the reaction Ta((CH3)3CN)(N(CH3)2)2* → Ta((CH3)3CN)(N(CH3)2)* + N(CH3)2* on Al-terminated Al3Ta(110) was studied in harmonic transition-state theory on optB88-vdW//rev-vdW-DF2 (remark: the same calculation in rev-vdW-DF2 missed its lab check on barriers), where its log10 of the rate constant of the forward reaction in s⁻¹ at 200 °C equals 6.7, its log10 of the rate constant of the forward reaction in s⁻¹ at 300 °C equals 7.9, its log10 of the rate constant of the forward reaction in s⁻¹ at 400 °C equals 8.7 and its log10 of the reverse rate coefficient in s⁻¹ per surface site at 300 °C, for unit coverages of the reacting species equals 4.2.

cyclo[C(CHCH<sub>3</sub>)CHCHCHCH](ads) + O(ads) → cyclo[C(CHCH<sub>2</sub>)CHCHCHCH](ads) + OH(ads) on Ru(0001) was studied in harmonic transition-state theory on RPBE//rev-vdW-DF2, where its log10 of the forward reaction rate per site in s⁻¹ at unit coverages and 200 °C equals -2.9, its log10 of the forward reaction rate per site in s⁻¹ at unit coverages and 300 °C equals -0.1, its log10 of the forward reaction rate per site in s⁻¹ at unit coverages and 400 °C equals 1.8 and its log10 of the reverse rate coefficient in s⁻¹ per surface site at 300 °C, for unit coverages of the reacting species equals 3.8.

NH<sub>2</sub>* dissociation to NH* + H* at the (111) surface of molybdenum was studied in harmonic transition-state theory on optB88-vdW//rev-vdW-DF2 (remark: the same calculation in rev-vdW-DF2 missed its lab check on barriers), where its log10 of the rate constant of the forward reaction in s⁻¹ at 200 °C equals 3.4, its log10 of the rate constant of the forward reaction in s⁻¹ at 300 °C equals 5.1, its log10 of the rate constant of the forward reaction in s⁻¹ at 400 °C equals 6.3 and its log10 of the reverse rate coefficient in s⁻¹ per surface site at 300 °C, for unit coverages of the reacting species equals 2.0.

the ALD surface step H<sub>2</sub>* + F* → HF* + H* on Ir(111) with 7.8 nm⁻² of preadsorbed F (simulation cell of 1.03 nm² in the surface plane) was studied in harmonic transition-state theory on RPBE//rev-vdW-DF2 (remark: an adsorbed state may be short-lived; may be too fast, as any rise to the separated fragments isn't counted), where its log10 of the forward reaction rate per site in s⁻¹ at unit coverages and 200 °C equals 11.2, its log10 of the forward reaction rate per site in s⁻¹ at unit coverages and 300 °C equals 11.4 and its log10 of the forward reaction rate per site in s⁻¹ at unit coverages and 400 °C equals 11.6.